{"formula": "Pt2TaTe6", "sg": "C2/m", "case": "at p = 3 GPa", "xc": "r²SCAN+rVV10", "electronic density of states near the Fermi level (within about 0.2 eV) [states/eV per atom]": 0.442}
{"formula": "Mn3OPt", "sg": "P-4m2", "xc": "PBEsol", "net spin moment [μB/atom]": 0.00}